First-principles data

According to r²SCAN, orthorhombic lithium barium plutonium nitride LiBaPu2N4 (Cmcm) has a per-atom electron population of the occupied N(2p) states of 3.9 and an occupied N 2p band centre relative to E_F of -2.55 eV. According to r2SCAN+rVV10, rhombohedral francium yttrium sulfide FrYS2 (R-3m) has an enthalpy of formation of -2.1 eV atom⁻¹. At the r²SCAN level, Mg6IrZn5 (P2/m) shows a reflectivity for light of wavelength 450 nm of 74 %, a reflectivity for light of wavelength 550 nm of 76 %, a reflectivity for light of wavelength 633 nm of 78 % and a reflectivity for light of wavelength 650 nm of 78 %. According to r2SCAN+rVV10, trigonal strontium rhodium palladium antimonide Sr3Rh2Pd2Sb4 (P-3m1) has an enthalpy of formation of -0.8 eV atom⁻¹. At the r2SCAN+U level, trigonal cesium lithium plutonium chloride Cs3LiPu2Cl9 (P-3m1) shows a plutonium site moment of 5.07 μ_B. At the r²SCAN level, tetragonal Sc-Ag-Al compound Sc2AgAl8 (P4/mmm) shows a mean ε2 over 800–2500 nm (interband only, no Drude term) of 34. According to r²SCAN, hexagonal Mg-Pd-Ga compound Mg2PdGa3 (P63/mmc) has a reflectivity for light of wavelength 450 nm of 68 %, a reflectivity for light of wavelength 550 nm of 70 %, a reflectivity for light of wavelength 633 nm of 72 % and a reflectivity for light of wavelength 650 nm of 72 %. According to r2SCAN+rVV10, Rb2Y2HfS6 (C2/m) has a hole eff. mass (b direction) of 0.56 m0, a hole eff. mass (a direction) of 0.62 m0 and a m_h* (⊥ ab plane) of 21 m0. According to r2SCAN+rVV10, monoclinic Ba6BiP2I3 (C2/m) has a mean atoms-in-molecules (AIM) charge on Ba of 1.35 e, a mean atoms-in-molecules (AIM) charge on Bi of -1.77 e, a mean atoms-in-molecules (AIM) charge on P of -1.91 e and a mean atoms-in-molecules (AIM) charge on I of -0.83 e. According to r2SCAN+rVV10, rhombohedral CdClF (R-3m) has a m_e* of 0.41 m0. At the r2SCAN+rVV10 shifted to the HSE06 gap level, triclinic C6H10Ag2I2N2S2 (P-1) shows a refractive index n (λ → ∞) of 2.06, an optical dielectric constant of 4.26, a refractive index n (λ = 589 nm) of 2.26, a birefringence Δn at long wavelengths of 0.324, a birefringence value (Δn) at λ = 589 nm of 0.557 and an E_onset (direct absorption, α = 1/μm) of 2.27 eV. According to r²SCAN, tetragonal manganese nickel palladium nitride Mn6NiPdN2 (P4/mmm) has a per-atom electron population of the occupied N(2p) states of 4.4 and an occupied N 2p band centre relative to E_F of -6.36 eV. At the r2SCAN+rVV10 level, monoclinic NaAsTe2 (C2) shows a ΔE(VB1–VB2) of 0.07 eV. At the r2SCAN+rVV10 level, monoclinic La6P2Te3S (C2/m) shows a reflectivity for light of wavelength 450 nm of 24 %, a reflectivity for light of wavelength 550 nm of 22 %, a reflectivity for light of wavelength 633 nm of 13 % and a reflectivity for light of wavelength 650 nm of 12 %. At the r²SCAN level, Y3NiIn3Sn2 (P-62m) (remark: metallic, and in good metals electrons carry most of the heat) shows a ratio of bulk modulus to shear modulus of 1.83, a speed of sound (longitudinal) of 4.18 km/s, a speed of sound (transverse waves) of 2.35 km/s, a mean sound speed of 2.61 km/s, a Debye temperature of 270 K and a minimum lattice thermal conductivity of 0.60 W m-1 K-1. At the r²SCAN level, triclinic CsPt(SO4)2 (P-1) shows an energy above the convex hull of 4 meV per atom, a cohesion energy of 4.27 eV atom⁻¹, a volumetric mass density of 4.50 g/cm^3 and a formation energy with SOC of -1.351 eV atom⁻¹. According to r²SCAN, tetragonal Ta-Mn-Ru compound Ta6MnRu (I4/mmm) has a per-atom electron population of the occupied Ta(5d) states of 4.0, an occupied Ta 5d band centre relative to E_F of -2.29 eV, a per-atom electron population of the occupied Mn(3d) states of 6.0, an occupied Mn 3d band centre relative to E_F of -1.65 eV, a per-atom electron population of the occupied Ru(4d) states of 7.3 and an occupied Ru 4d band centre relative to E_F of -3.35 eV. According to r²SCAN, hexagonal calcium nickel zinc carbide CaNi3ZnC (P6/mmm) has an electric field gradient V_zz at Ni of -2.17 ×10²¹ V/m², a Ni quadrupolar asymmetry parameter η_Q of 0.63, a magnitude of C_Q(Ni) of 8.48 MHz, a highest zero-field quadrupole resonance frequency of the Ni nuclei of 4.52 MHz, an electric field gradient V_zz at Zn of -6.73 ×10²¹ V/m² and a Zn quadrupolar asymmetry parameter η_Q of 0.00. At the r2SCAN+U shifted to the HSE06 gap level, monoclinic Co3Sn(PO4)4 (Pm) shows a calculated optical absorption onset relative to E_g of 0.11 eV, an E_onset (direct absorption, α = 10/μm) of 2.29 eV, an absorption coefficient at 589 nm from direct transitions of 0.35 per μm and a photovoltaic efficiency limit of a 0.5 μm film from direct optical transitions of 20.7 %. At the r2SCAN shifted to the HSE06 gap level, α-B (R-3m) shows a refractive index n (λ → ∞) of 2.95, an optical dielectric constant of 8.72, a refractive index n (λ = 589 nm) of 3.12, a birefringence Δn at long wavelengths of 0.366, a birefringence value (Δn) at λ = 589 nm of 0.437 and an E_onset (direct absorption, α = 1/μm) of 3.35 eV. Experimentally, B (beta-rhombohedral, R-3m) has an electronic permittivity of 8.4 (polycrystal, short-wavelength side of the 21 um absorption band). Experimentally, B (β-rhombohedral, R-3m) has a refractive index of 3.3 (at 500 nm). At the r²SCAN level, Rh3ZnAl2 (P4/mmm) shows a real permittivity ε′ at 633 nm of 0.84 and an imaginary relative permittivity (2nk) at 633 nm of 18. According to r²SCAN, Pd3Au2Sn2 (C2/m) has an Im ε_inter at ħω = 3 eV of 10 and an Im ε_inter at ħω = 5 eV of 6.5. According to r²SCAN, Ca2La2PdPt2 (C2/m) has a lightness (L*) of 71, a redness (a*) of 2, a colour coordinate b* of 7 and a C*_ab of 8. At the r²SCAN level, tetragonal Ni-Cu-Zn compound Ni4CuZn5 (P4/mmm) shows an Im ε_inter at ħω = 0.5 eV of 43, an Im ε_inter at ħω = 0.75 eV of 29, an Im ε_inter at ħω = 1 eV of 23, an Im ε_inter at ħω = 1.25 eV of 20, an Im ε_inter at ħω = 1.5 eV of 18 and an Im ε_inter at ħω = 2 eV of 12.